First-principles data

- ordered Hf0.5Zr0.5O2 (Pc, No. 7), oxygen self-interstitial, polar orthorhombic phase, Hf and Zr in alternate (001) planes, charge +1, spin 1/2, about C1 symmetry, nucleus: O with 2 Hf at 2.06 to 2.10 Å and 1 Zr at 2.19 Å, 3.4 Å from the atom with the most spin: DFT-HSE06 (remark: this charge is never the stable one) net p spin on the atom (in its PAW sphere) 0.019 electrons
- reaction MoO(PhEt)* → MoO* + PhEt* on Mo(110), PhEt: ethylbenzene: RPBE//rev-vdW-DF2 (remark: this method puts whole depositions too far uphill) reaction energy (each species adsorbed separately) 0.15 eV
- AlCl4* on Al-terminated RuAl(100): optB88-vdW//rev-vdW-DF2 (remark: the same calculation in rev-vdW-DF2 missed its lab check) formation energy (against Al(s), HCl(g) and H2(g)) -7.90 eV
- diamond cubic Si (Fd-3m), In on Si's site next to a vacancy of Si, net spin 0 μB at charge +1 and 1 μB at charge 0: DFT-r2SCAN (remark: it has rearranged away from the named sites; such energies were too low in their lab check) vertical emission energy if radiative (electron capture at charge +1) 0.58 eV, vertical photoionization energy (electron release from charge 0) 0.62 eV, vertical emission energy if radiative (hole capture at charge 0) 0.15 eV, vertical photoionization energy (hole release from charge +1) 0.20 eV
- the aqueous oxidation of the Si-Si bond of SiH2(OH)-SiH2BH3⁻ (a cluster model of boron-doped silicon) by H2O2, 3 further explicit waters, etchant at 1 mol/L, multistep oxidation: PBE0-D3(BJ)/SMD//B3LYP-D4 (remark: this method missed its lab check) Gibbs energy of the reactant complex relative to the separated reactants (25 °C) 15.8 kJ/mol, Gibbs energy of the first transition state relative to the separated reactants (Si-O forms and 3 H transfers, 25 °C) 99.0 kJ/mol, Gibbs energy of the intermediate relative to the separated reactants (adduct, 25 °C) 95.2 kJ/mol, Gibbs energy of the second transition state relative to the separated reactants (Si-O forms, Si-Si breaks, O-O breaks and 3 H transfers, 25 °C) 110.0 kJ/mol, Gibbs energy of the product complex relative to the separated reactants (25 °C) -495.0 kJ/mol
- clean anatase TiO2(101) surface, etch step *TiBr + HBr(g) → *TiBr-Br + H (on 1 O) (HBr splitting its H-Br bond; once the site has reacted with 1 HBr), 1.16 nm² surface cell: RPBE//r²SCAN+rVV10 (remark: not checked against measurements; other bonds change too; the product isn't quite the equation's) reaction energy (from the separated reactants to the product) -0.44 eV
- 25% Zr-substituted polar orthorhombic HfO2 (Pca21) with layer-by-layer dopant filling of adjacent cation planes normal to a, fully relaxed (zero stress), Hf24Zr8O64 supercell, single ferroelectric domain, Voigt axes 1 ∥ long lattice vector and 3 ∥ P counted from fluorite: DFT-HSE06 (remark: not checked against measurements) elastic constant C11 378 GPa, elastic constant C22 420 GPa, elastic constant C33 411 GPa, elastic constant C23 133 GPa, elastic constant C13 107 GPa, elastic constant C12 144 GPa
- atomic H adsorbed on Al-terminated θ-CuAl2(001) precovered with 4.8 N(CH3)2 per nm², surface cell area 1.46 nm²: optB88-vdW//rev-vdW-DF2 (remark: the same calculation in rev-vdW-DF2 missed its lab check on clean surfaces; the surface itself rearranges; the search may have missed a lower arrangement of the layer) formation energy (against H2(g)) -0.07 eV, change in adsorption energy from the clean surface (positive if weaker) 0.07 eV